{"formula": "tetragonal SrCoRuGe2 (strontium cobalt ruthenium germanide)", "sg": "I-4m2", "xc": "DFT-PBEsol", "volume [Å³ per atom]": 18}